First-principles data

[PET-MAD-S 1.6 (machine-learned potential)] Se2TeZn3 [P3m1, #156]: Voigt–Reuss–Hill shear modulus = 27.31 GPa, Young's modulus (Voigt–Reuss–Hill average) = 70.36 GPa, second-order elastic constant C11 = 92.75 GPa, second-order elastic constant C12 = 39.15 GPa, second-order elastic constant C13 = 30.85 GPa, second-order elastic constant C33 = 111.6 GPa
[LDA+U] C2K2O6Sr [R-3m, #166]: Voigt–Reuss–Hill shear modulus = 21.73 GPa, Young's modulus (Voigt–Reuss–Hill average) = 58.08 GPa, second-order elastic constant C11 = 118.0 GPa, second-order elastic constant C12 = 47.19 GPa, second-order elastic constant C13 = 40.36 GPa
[PET-MAD-S 1.6 (machine-learned potential)] Cu5S4Te [Cm]: Voigt–Reuss–Hill shear modulus = 19.00 GPa, Young's modulus (Voigt–Reuss–Hill average) = 53.06 GPa, Hill-averaged Poisson ratio = 0.396, longitudinal acoustic velocity (polycrystalline average) = 4.634 km/s, transverse acoustic velocity v_T in polycrystalline form = 1.922 km/s, Debye characteristic temperature from elastic data = 244.7 K
[PET-OMat-S (machine-learned potential)] Nb3Mo3AgAl [Pmm2]: Voigt–Reuss–Hill shear modulus = 52.39 GPa, Young's modulus (Voigt–Reuss–Hill average) = 142.4 GPa, Hill-averaged Poisson ratio = 0.359, longitudinal acoustic velocity (polycrystalline average) = 5.253 km/s, transverse acoustic velocity v_T in polycrystalline form = 2.461 km/s, Debye characteristic temperature from elastic data = 321.9 K
[DFT-PBEsol] ordered PbGe0.5Si0.5O4 [Cmm2, #35] (remark: doubtful): Voigt–Reuss–Hill shear modulus = 76.30 GPa, Young's modulus (Voigt–Reuss–Hill average) = 200.2 GPa, Hill-averaged Poisson ratio = 0.312, longitudinal acoustic velocity (polycrystalline average) = 5.915 km/s, transverse acoustic velocity v_T in polycrystalline form = 3.092 km/s, Debye characteristic temperature from elastic data = 460.9 K
[PET-OMat-S (machine-learned potential)] Al2CuTi [Imm2, #44]: Voigt–Reuss–Hill shear modulus = 50.51 GPa, Young's modulus (Voigt–Reuss–Hill average) = 130.2 GPa, Hill-averaged Poisson ratio = 0.289, longitudinal acoustic velocity (polycrystalline average) = 6.124 km/s, transverse acoustic velocity v_T in polycrystalline form = 3.338 km/s, Debye characteristic temperature from elastic data = 448.0 K
[DFT (LDA)] CuAu-ordered In0.5Ga0.5Sb: Voigt–Reuss–Hill shear modulus = 25.67 GPa, Young's modulus (Voigt–Reuss–Hill average) = 65.77 GPa, second-order elastic constant C11 = 87.64 GPa, second-order elastic constant C12 = 23.37 GPa, second-order elastic constant C13 = 38.32 GPa, second-order elastic constant C33 = 75.16 GPa
[MACE-MPA-0 (machine-learned potential)] Nb3WSi8 [Immm]: Voigt–Reuss–Hill shear modulus = 130.7 GPa, Young's modulus (Voigt–Reuss–Hill average) = 322.2 GPa
[DFT-PBE] O6PbSr2Ti [P4/mmm, #123]: Voigt–Reuss–Hill shear modulus = 75.71 GPa, Young's modulus (Voigt–Reuss–Hill average) = 190.9 GPa, second-order elastic constant C11 = 253.1 GPa, second-order elastic constant C12 = 76.02 GPa, second-order elastic constant C13 = 72.18 GPa
[SevenNet-0 (machine-learned potential)] GeN4Sn2 [R3m, #160]: Voigt–Reuss–Hill shear modulus = 74.83 GPa, Young's modulus (Voigt–Reuss–Hill average) = 194.3 GPa, second-order elastic constant C11 = 277.6 GPa, second-order elastic constant C12 = 108.1 GPa, second-order elastic constant C13 = 93.88 GPa, second-order elastic constant C33 = 297.5 GPa
[MACE-MPA-0 (machine-learned potential)] HfMgO3 [R3c, #161]: Voigt–Reuss–Hill shear modulus = 89.64 GPa, Young's modulus (Voigt–Reuss–Hill average) = 227.1 GPa, second-order elastic constant C11 = 284.1 GPa, second-order elastic constant C12 = 108.8 GPa, second-order elastic constant C13 = 101.9 GPa, second-order elastic constant C33 = 266.6 GPa
[PET-OMAD-S (machine-learned potential)] Zn3MoN4 [Pmc21]: Voigt–Reuss–Hill shear modulus = 49.52 GPa, Young's modulus (Voigt–Reuss–Hill average) = 130.4 GPa, highest Γ-point phonon frequency of the simulation cell = 863.9 cm^-1, energy per atom referenced to the Pmn21 atomic arrangement = 140.6 meV atom⁻¹, Hill-averaged Poisson ratio = 0.316, longitudinal acoustic velocity (polycrystalline average) = 5.609 km/s
[DFT-PBE] Hg3S2Te [I-4m2, #119], using the Cd3S2Te cell parameters: Voigt–Reuss–Hill shear modulus = 10.55 GPa, Young's modulus (Voigt–Reuss–Hill average) = 29.57 GPa, second-order elastic constant C11 = 75.12 GPa, second-order elastic constant C12 = 31.83 GPa, second-order elastic constant C13 = 44.80 GPa, second-order elastic constant C33 = 57.58 GPa
[modified Tersoff (force field)] hexagonal diamond Si: Voigt–Reuss–Hill shear modulus = 65.06 GPa, Young's modulus (Voigt–Reuss–Hill average) = 160.1 GPa, total energy with respect to the diamond structure = 0.000 meV atom⁻¹, Hill-averaged Poisson ratio = 0.231, Vickers hardness (empirical model) = 9.824 GPa, longitudinal acoustic velocity (polycrystalline average) = 8.927 km/s; vs lab value: Si (Fd-3m): Poisson's ratio 0.28 (298 K), Vickers hardness 1100 kgf/mm², or 10.79 GPa, longitudinal speed of sound 9.1 km/s; Si (phase not stated): shear modulus 66.5 GPa (isotropic average), Young's modulus 170 GPa (polycrystal, 298 K, polysilicon, uncertainty 10 GPa)
[MACE-MPA-0 (machine-learned potential)] CsCl-type LiAg [Pm-3m]: Voigt–Reuss–Hill shear modulus = 15.35 GPa, Young's modulus (Voigt–Reuss–Hill average) = 40.78 GPa, second-order elastic constant C11 = 45.86 GPa, second-order elastic constant C12 = 36.44 GPa, second-order elastic constant C44 = 31.95 GPa, Hill-averaged Poisson ratio = 0.328
[EAM (force field)] CoNi2Pd [R3m, #160]: Voigt–Reuss–Hill shear modulus = 60.04 GPa, Young's modulus (Voigt–Reuss–Hill average) = 160.2 GPa, second-order elastic constant C11 = 259.6 GPa, second-order elastic constant C12 = 119.9 GPa, second-order elastic constant C13 = 102.8 GPa, second-order elastic constant C33 = 279.1 GPa